compound	system	theory	remark	result
α-cristobalite SiO2(101) with 4.9 F per nm²	etch step (*O)2SiF2 + HF(g) + HF(g) → (*O)SiF3 + *OH + HF(g) (HF breaking the Si-O back bond, with a second HF as the proton's relay; once the site has reacted with 1 HF), 1.63 nm² cell	r2SCAN+rVV10	-	newly formed Si–F bond distance in the product state 1.58 Å; newly formed O–H bond distance in the product state 0.96 Å
H/Si0.5Ge0.5(100)-(2×1) at a coverage of one H on each dimer atom	etch step (*GeH)(*Si)2SiH + HF(g) → (*GeH)(*Si)SiHF + *SiH (HF breaking the Si-Si back bond), reacting Si initially bonded to H (1.49 Å), Si (2.35 Å), Si (2.36 Å) and Ge (2.46 Å), breaking the 2.36 Å bond, cell area 1.22 nm²	r2SCAN+rVV10	one random arrangement of the alloy	newly formed Si–F bond distance in the product state 1.61 Å; newly formed Si–H bond distance in the product state 1.49 Å
Si(110) with a monolayer of F (one on each outermost Si atom)	etch step (*Si)(*SiF)SiF2 + HF(g) → (*SiF)SiF3 + *SiH (HF breaking the Si-Si back bond; once the site has reacted with 1 F2), simulation box with 1.25 nm² in-plane area	r2SCAN+rVV10	-	newly formed Si–F bond distance in the product state 1.58 Å; newly formed Si–H bond distance in the product state 1.48 Å
β-Si3N4(10-10) with NH2 and NH coverages of 4.5 and 4.5 nm⁻²	etch step (*N)3Si(NH2) + HF(g) → (*N)3SiF + NH3(g) (HF replacing NH2, with a neighbouring group of the surface as the proton's relay), simulation box with 1.32 nm² in-plane area	r2SCAN+rVV10	-	newly formed Si–F bond distance in the product state 1.62 Å; newly formed N–H bond distance in the product state 1.01 Å